First-principles data

r2SCAN meta-GGA run on AuSbAs (space group P213), (100) surface finished: work function = 4.75 eV
r2SCAN+D4 run on beta′-As2Te3 (space group P21/m) finished: density = 6.11 g/cm³, energy above competing phases = 17 meV/atom [expt.: As2Te3 (C2/m): density 6 g/cm³ (300 K)]
r2SCAN, from the optical spectrum run on MnFe4SiB2 (space group I4/mcm) finished: plasma energy of the free electrons = 3.56 eV
r2SCAN meta-GGA run on PtCu3 (space group Pm-3m), (100) facet finished: surface energy = 1.91 J/m²
phonons alone in r2SCAN, at 300 K run on Pr2Pt3Si5 (space group Ibam) finished: mean free path of electrons at 300 K in r2SCAN = 9.1 nm
r2SCAN+rVV10 run on YPdF6 (space group P-1) finished: bulk modulus = 33 GPa
r2SCAN+U run on CuCdVO4 (space group Cmcm) finished: strength of the strongest infrared line = 1498 km/mol per formula unit, strength per volume of all the infrared lines = 55.34 km/mol per Å³, share of the strongest infrared line in the strength of all = 31 %, highest vibration at Γ, without the longitudinal shift = 839 cm⁻¹
r2SCAN meta-GGA run on ZrCuSn (space group Pnma) finished: spin polarisation of the current, negative for the minority spin = 0.00 %, lowest plasma frequency of any direction = 2.55 eV, highest plasma frequency of any direction = 3.98 eV, resistivity times mean free path = 22.4 10⁻¹⁶ Ω m², resistivity times mean free path, along the best axis = 15.2 10⁻¹⁶ Ω m², resistivity times mean free path, along the worst axis = 29.4 10⁻¹⁶ Ω m²